formula; functional; remark; result
LiTa3O8(010) grown on scandium oxide (100); r2SCAN+rVV10 with HSE06 band edges; -; "valence band offset of LiTa3O8 with respect to Sc2O3 -0.508 eV; conduction band offset of LiTa3O8 with respect to Sc2O3 -1.29 eV"
potassium oxide (111) grown on silicon(100), coincidence cell 3; r2SCAN+rVV10 with HSE06 band edges; -; "valence band offset of K2O with respect to Si -2.43 eV; conduction band offset of K2O with respect to Si -0.329 eV"
cubic cadmium selenide (110) grown on arsenic triselenide (010); r2SCAN+rVV10 with HSE06 band edges; -; "valence band offset of CdSe with respect to As2Se3 -0.0807 eV; conduction band offset of CdSe with respect to As2Se3 -0.655 eV"
monoclinic HZO(001) [ferroelectric hafnia (100)] grown on lutetium oxide (100); r2SCAN+rVV10 with HSE06 band edges; -; "valence band offset of HfZrO4 with respect to Lu2O3 -0.777 eV; conduction band offset of HfZrO4 with respect to Lu2O3 -0.773 eV"
nickel bromide (0001) grown on silicon(110); r2SCAN+rVV10 with HSE06 band edges; -; "valence band offset of NiBr2 with respect to Si -1.66 eV; conduction band offset of NiBr2 with respect to Si 0.509 eV"
silver phosphate (110) grown on zinc gallate (110); r2SCAN+rVV10 with HSE06 band edges; -; "valence band offset of Ag3PO4 with respect to ZnGa2O4 0.776 eV; conduction band offset of Ag3PO4 with respect to ZnGa2O4 -1.87 eV"
P63/mmc MoSe2(0001) on P41212 SiO2(101); r2SCAN+rVV10 with HSE06 band edges; -; "valence band offset of MoSe2 with respect to SiO2 4.25 eV; conduction band offset of MoSe2 with respect to SiO2 -1.90 eV"
RuAl2(111) grown on tin dioxide (110); r2SCAN+rVV10 with HSE06 band edges; -; "valence band offset of RuAl2 with respect to SnO2 3.69 eV; conduction band offset of RuAl2 with respect to SnO2 1.43 eV"
Pnnm OsAs2(010) on P63/mmc MoTe2(0001); r2SCAN+rVV10 with HSE06 band edges; -; "valence band offset of OsAs2 with respect to MoTe2 -0.232 eV; conduction band offset of OsAs2 with respect to MoTe2 -0.186 eV"
lanthanum gallate (110) grown on titanium dioxide (101) (P4_2/mnm); r2SCAN+rVV10 with HSE06 band edges; -; "valence band offset of LaGaO3 with respect to TiO2 -0.707 eV; conduction band offset of LaGaO3 with respect to TiO2 1.42 eV"
magnesium antimonide (0001) grown on rhombohedral alumina(01-12), coincidence cell 3; r2SCAN+rVV10 with HSE06 band edges; -; "valence band offset of Mg3Sb2 with respect to Al2O3 4.80 eV; conduction band offset of Mg3Sb2 with respect to Al2O3 -2.87 eV"
barium zinc oxysulfide (010) grown on hexagonal zinc sulfide (10-10) [4H polytype]; r2SCAN+rVV10 with HSE06 band edges; -; "valence band offset of BaZnOS with respect to ZnS -0.423 eV; conduction band offset of BaZnOS with respect to ZnS -0.486 eV"
hexagonal silicon nitride (10-10) grown on strontium titanate (110); r2SCAN+rVV10 with HSE06 band edges; -; "valence band offset of Si3N4 with respect to SrTiO3 1.25 eV; conduction band offset of Si3N4 with respect to SrTiO3 3.71 eV"
P-1 HfZrO4(101) [baddeleyite (-101)] on P42/ncm AuBr(001); r2SCAN+rVV10 with HSE06 band edges; -; "valence band offset of HfZrO4 with respect to AuBr -1.15 eV; conduction band offset of HfZrO4 with respect to AuBr 1.72 eV"
Pna21 CdP2(100) on Cmc21 Bi2SiO5(100); r2SCAN+rVV10 with HSE06 band edges; -; "valence band offset of CdP2 with respect to Bi2SiO5 1.81 eV; conduction band offset of CdP2 with respect to Bi2SiO5 0.193 eV"
AlInN2(110) [wurtzite (10-10)] grown on RbDyS2(11-20); r2SCAN+rVV10 with HSE06 band edges; 4f levels left out; "valence band offset of AlInN2 with respect to RbDyS2 -0.237 eV; conduction band offset of AlInN2 with respect to RbDyS2 -0.862 eV"
P63/mmc MoTe2(0001) on I-42d CuGaS2(101); r2SCAN+rVV10 with HSE06 band edges; -; "valence band offset of MoTe2 with respect to CuGaS2 0.108 eV; conduction band offset of MoTe2 with respect to CuGaS2 -0.867 eV"
gallium phosphide (110) grown on palladium sulfide (110); r2SCAN+rVV10 with HSE06 band edges; -; "valence band offset of GaP with respect to PdS 0.460 eV; conduction band offset of GaP with respect to PdS 1.79 eV"
hexagonal boron nitride (0001) grown on barium telluride (100); r2SCAN+rVV10 with HSE06 band edges; -; "valence band offset of BN with respect to BaTe -2.52 eV; conduction band offset of BN with respect to BaTe 0.950 eV"
Pnma GdGaO3(001) on Immm Rb2PtS2(001); r2SCAN+rVV10 with HSE06 band edges; 4f levels left out; "valence band offset of GdGaO3 with respect to Rb2PtS2 -4.08 eV; conduction band offset of GdGaO3 with respect to Rb2PtS2 -0.670 eV"
indium antimonide (110) grown on calcium chloride (110); r2SCAN+rVV10 with HSE06 band edges; -; "valence band offset of InSb with respect to CaCl2 3.95 eV; conduction band offset of InSb with respect to CaCl2 -3.01 eV"
indium oxide (100) grown on silica(001) (P4_12_12), coincidence cell 2; r2SCAN+rVV10 with HSE06 band edges; -; "valence band offset of In2O3 with respect to SiO2 0.0431 eV; conduction band offset of In2O3 with respect to SiO2 -4.91 eV"
antimony selenide (100) grown on antimony trisulfide (100); r2SCAN+rVV10 with HSE06 band edges; -; "valence band offset of Sb2Se3 with respect to Sb2S3 0.245 eV; conduction band offset of Sb2Se3 with respect to Sb2S3 -0.199 eV"
yttrium orthosilicate (10-1) grown on hexagonal copper(I) iodide (10-10); r2SCAN+rVV10 with HSE06 band edges; -; "valence band offset of Y2SiO5 with respect to CuI -3.23 eV; conduction band offset of Y2SiO5 with respect to CuI 0.734 eV"